monoclinic SnPbGe2Se4 in Pm, monoclinic by rVV10 -> Sn–neighbour distance averaged over the 3 closest atoms 2.803 Å, Pb–neighbour distance averaged over the 3 closest atoms 2.927 Å
orthorhombic Sn9Pb3O16 in C222, orthorhombic by GGA-PBEsol -> Sn–neighbour distance averaged over the 3 closest atoms 2.159 Å
monoclinic Sn2Si5C5 in Cm, monoclinic by r²SCAN -> Sn–neighbour distance averaged over the 3 closest atoms 2.558 Å